## TiW (Cmmm), (010) surface, 11.3 Å film
EAM (force field) results
γ_surf: 1.9 J/m²

## Ru2GeSi (P21), (100) surface, 4.8 Å film
GGA-PBEsol results
remark: doubtful: it includes the strain energy of another functional's geometry
γ_surf: 2.0 J/m²

## Heusler TiCo2Sn (Fm-3m), (110) surface, 4.2 Å film
GGA-PBE results
remark: doubtful: it includes the strain energy of another functional's geometry
γ_surf: 1.6 J/m²

## trigonal GaBP2 (P3m1, No. 156), (11-20)-oriented surface, 3.5 Å film
optB88-vdW results
remark: doubtful: it includes the strain energy of another functional's geometry
γ_surf: 0.7 J/m²

## SrCa3O4 (C2/m), (010) surface, 5.2 Å film
GGA-PBEsol results
γ_surf: 1.6 J/m²

## FeB-type manganese monoboride (Pnma, No. 62), (0 0 1)-oriented surface, 8.1 Å film
GGA-PBE results
remark: doubtful: it includes the strain energy of another functional's geometry
γ_surf: 3.2 J/m²

## monoclinic ZrTiSi4 (P21/m, No. 11), (0 1 0)-oriented surface, 7.3 Å film
r2SCAN+rVV10 results
remark: doubtful: it includes the strain energy of another functional's geometry
γ_surf: 1.8 J/m²

## cubic tin(IV) sulfide (Fd-3m, No. 227), (0 0 1)-oriented surface, 10.5 Å film
SevenNet-0 (machine-learned potential) results
γ_surf: 0.3 J/m²

## orthorhombic disilicon carbide (Imm2, No. 44), (1 0 0)-oriented surface, 6.5 Å film
Tersoff (force field) results
γ_surf: 1.6 J/m²

## orthorhombic copper diselenide (Pnnm, No. 58), (0 1 0)-oriented surface, 9.3 Å film
GGA-PBEsol results
remark: doubtful: it includes the strain energy of another functional's geometry
γ_surf: 0.3 J/m²

## zinc-blende AlP (F-43m), (110) surface, 11.6 Å film
GGA-PBEsol results
γ_surf: 1.0 J/m²

## rhombohedral ThPb (R-3m, No. 166), (11-20)-oriented surface, 7.0 Å film
r2SCAN+SOC results
remark: doubtful: it includes the strain energy of another functional's geometry
γ_surf: 1.0 J/m²